formula & system & theory & remark & electron affinity χ [eV] \\
\hline
InSe & two-dimensional crystal, parallel-stacked bilayer, Se on top of Se & r2SCAN+rVV10 & - & 4.38 \\
InGaTe2 & two-dimensional crystal, parallel-stacked bilayer, Te on top of Te & HSE06@PBE & doubtful & 3.85 \\
CdCl2 & two-dimensional crystal, double layer, interlayer rotation 180°, Cl at the Cd top site & r2SCAN meta-GGA & - & 3.89 \\
Bi2Te2S & two-dimensional crystal & RPBE+D3 & - & 4.34 \\
GeSb2S4 & two-dimensional crystal & PBE+SOC & doubtful & 5.05 \\
MoSeTe & two-dimensional crystal & DFT (PBEsol) & doubtful & 3.45 \\
BP & two-dimensional crystal, parallel-stacked bilayer, B on top of B & DFT-LDA & - & 4.80 \\
In2SeS & two-dimensional crystal, 2L, θ = 0°, S-over-hollow registry & PBEsol+D3(BJ) & doubtful & 4.37 \\
WSTe & two-dimensional crystal, parallel-stacked bilayer, S on top of Te & PBE+D3(BJ) & doubtful & 3.01 \\
CdI2 & sheet, two layers, turned 180°, I over I & r2SCAN meta-GGA & - & 3.84 \\
MoTe2 & two-dimensional crystal & DFT-LDA & - & 3.94 \\
InGaS2 & two-dimensional crystal, double layer, 180° relative rotation, S facing a hollow of the other layer & DFT-LDA & doubtful & 5.05 \\
InS & two-dimensional crystal, bilayer, one layer rotated by 180°, S directly above S & DFT-LDA & - & 5.06 \\
WSeTe & sheet, two layers, turned 180°, Te over W & BLYP & doubtful & 4.36 \\
HfSe2 & two-dimensional crystal & DFT-LDA & - & 5.25 \\
InGaSeTe & two-dimensional crystal & PBE+D3(BJ) & doubtful & 4.46 \\
Sb2Se3 & two-dimensional crystal, bilayer, one layer rotated by 180°, Se directly above Se & optB88-vdW & - & 5.13 \\
MoSTe & two-dimensional crystal & HSE06@PBE & doubtful & 4.40 \\
Bi2SeTe2 & two-dimensional crystal, parallel-stacked bilayer, Te on top of Se & HSE06@PBE & doubtful & 5.00 \\
BN & sheet, two layers, parallel, N over B & rev-vdW-DF2 & doubtful & 1.51 \\
MoS2 & sheet, two layers, turned 180°, S over S & MS2 & - & 4.32 \\
GaS & two-dimensional crystal, 2L, θ = 0°, S-over-hollow registry & PBE+D3(BJ) & - & 3.89 \\
PtS2 & two-dimensional crystal, parallel-stacked bilayer, S on top of S & MS2 & - & 4.62 \\
CdBr2 & two-dimensional crystal, untwisted bilayer, Br over a subsurface Br site of the other layer & PBE+D3 & - & 4.16 \\
Bi2S3 & two-dimensional crystal & PBE+D3(BJ) & - & 5.26 \\
Ga2TeSe & sheet & HSE06@PBE & doubtful & 3.50 \\
GeBi2Te4 & two-dimensional crystal, parallel-stacked bilayer, Te on top of Te & rev-vdW-DF2 & - & 4.37 \\
GeSb2Se4 & sheet & HSE06 hybrid DFT & doubtful & 5.52 \\
Hf2N2IBr & two-dimensional crystal, double layer, interlayer rotation 180°, I at the Hf top site & PBE+D3(BJ) & doubtful & 4.74 \\
CoBr2 & two-dimensional crystal, untwisted bilayer, Br over a subsurface Br site of the other layer & HSEsol & doubtful: the run may have ended in a false, metastable or unconverged electronic or spin state & 4.08 \\
AsSbSe2Te & two-dimensional crystal, parallel-stacked bilayer, Se on top of Se & PBE+D3(BJ) & doubtful & 4.85 \\
SnS2 & two-dimensional crystal, double layer, interlayer rotation 180°, S at the Sn top site & DFT-LDA & - & 5.65 \\